Computed values

W6Si3C2N in P2, +0.5% biaxial strain in the (001) plane | hybrid DFT (HSE06) | computed Eg: 0.00 eV
MnFeNi4Ga2 in P4/mmm, +3% uniaxial strain along [001] | HISS (remark: doubtful: it relaxed to a cell whose proportions differ from the given one's by over 8%) | computed Eg: 0.00 eV
CoPtAg2Al4 in P4mm | DFT (r2SCAN) (remark: doubtful: the run may have ended in a false, metastable or unconverged electronic or spin state) | density of states within about 0.2 eV of the Fermi energy: 0.448 states/eV per atom | largest on-site spin moment: 0.001 Bohr magnetons
In5SiS4 in I4/m | DFT (PBEsol) | mass per unit volume: 5.655 g/cm³ | ⟨dNN⟩: 2.720 Å | unit-cell parameter a: 8.811 Å | unit-cell edge length c: 5.526 Å | mean distance d_avg of the 6 nearest atoms from the In site: 2.781 Å
C10H18Br2N4S2Sn in P-1 | vdW-DF2 | computed Eg^dir: 3.384 eV
Pd4InSn2Sb in I4/mmm | DFT (PBEsol) (remark: doubtful) | density of states within about 0.2 eV of the Fermi energy: 0.561 states/eV per atom
InGaSTe in R3m | rev-vdW-DF2 | volume: 28.8 Å3/atom
ScPt5As in P4/mmm | LAK | density of states within about 0.2 eV of the Fermi energy: 0.203 states/eV per atom
Ag3SiTe4 in Pmn21 | hybrid DFT (HSE06) | density of states within about 0.4 eV of the Fermi energy: 0.416 states/eV per atom
La4GeSi3 in Pmm2, -0.75% biaxial strain in the (001) plane | HISS | volume: 25.7 Å3/atom
V6CrGe in Pm-3 | rev-vdW-DF2 | density of states within about 0.2 eV of the Fermi energy: 0.861 states/eV per atom
GaSe2 in P1, +1.6% uniaxial strain along [100] | DFT (r2SCAN) | hole effective mass (harmonic mean over directions): 1.557 m_e | strain energy: 1.474 meV per atom | axial stress under uniaxial loading (tensile positive): 1.171 GPa